Computed values

With r²SCAN, we obtain for KAgRe2O8 (space group C2/m) a dNN(Re–O) of 1.73 Å, a dNN(Ag–O) of 2.40 Å and a dNN(K–O) of 2.68 Å.
With r²SCAN, we obtain for Pu5Pt3 intermetallic (space group P63/mcm) an average Pu Bader charge of 1.04 e and an average Pt Bader charge of -1.73 e.
With r²SCAN, we obtain for Sr2PdSi3 (space group Fmmm) a calculated energy gap of 0.00 eV.
With r²SCAN, we obtain for SbP2O7 (space group P21/c) a ΔE_hull of 0.0 meV atom⁻¹, a crystal binding energy relative to isolated atoms of 4.97 eV/atom, a calculated density of 3.69 g/cm3 and a formation energy with SOC of -2.049 eV/atom.
With r²SCAN, we obtain for Mg6IrIn2 intermetallic (space group P-62m) a spectral reflectance R(λ) at 450 nm of 65 %, a spectral reflectance R(λ) at 550 nm of 67 %, a spectral reflectance R(λ) at 633 nm of 71 % and a spectral reflectance R(λ) at 650 nm of 71 %.
Calculations on ZnSc4N2S (space group P-6m2) with HSE yield a calculated energy gap of 0.00 eV.
Calculations on Sr2ZnF6 (strontium zinc fluoride) (space group Cmce) with r²SCAN yield an electron m* (∥ c) of 0.60 m0, an electron m* (∥ a) of 0.61 m0 and a conduction-band effective mass along b of 0.75 m0.
With r²SCAN, we obtain for GaZrF5 (gallium zirconium fluoride) (space group C2/c) a calculated energy gap of 3.77 eV.
With r2SCAN+SOC, we obtain for CeAg2Br8 (cerium silver bromide) (space group C2/m) a SOC-induced valence-band spin splitting of 0.00 meV, a coefficient α of the SOC-induced valence-band spin splitting of 0.00 eV Å, an energy separation of the spin-split conduction bands of 0.00 meV and a spin-splitting parameter α of the conduction band of 0.00 eV Å.
Calculations on Ba2Ca2Sb2S (space group I4/mmm) with r2SCAN+rVV10 yield a ΔE_hull of 0.0 meV atom⁻¹, a crystal binding energy relative to isolated atoms of 4.15 eV/atom, a calculated density of 4.28 g/cm3 and a formation energy with SOC of -1.641 eV/atom.
With r²SCAN, we obtain for ScPdZn (space group I4mm) a V/N of 16.6 Å³/atom.
With r²SCAN, we obtain for Y2ScPt9 intermetallic (space group P4/mmm) a number of 4d electrons per yttrium atom in filled states of 2.2, an yttrium 4d band centre (filled states only, Fermi level at zero) of -3.38 eV, a number of 3d electrons per scandium atom in filled states of 1.8, a scandium 3d band centre (filled states only, Fermi level at zero) of -3.09 eV, a number of 5d electrons per platinum atom in filled states of 9.0 and a platinum 5d band centre (filled states only, Fermi level at zero) of -3.14 eV.
Calculations on Cs2RhCl2F4 (space group I4/mmm) with r2SCAN shifted to the HSE06 gap yield a refractive index for 589 nm light polarised normal to the c axis of 1.70 and a nc(589 nm) of 1.88.
Calculations on La2Fe3Co (space group R-3m) with r²SCAN yield a L* (CIELAB colour) of 80, a CIE 1976 a* coordinate of 1, a CIE b* of 3 and a chroma C* of 3.
With r²SCAN, we obtain for Cu9Ti2O6(B2O5)2(BO3)2 (space group P-1) a C24 of -7.3 GPa, a C25 of 34.8 GPa, a C26 of 9.7 GPa, a C34 of 3.4 GPa, a C35 of 89.3 GPa and a C36 of 5.3 GPa.
Calculations on Cu(C4H4N2)(SCN) (space group P21) with HSE yield a calculated energy gap of 2.50 eV.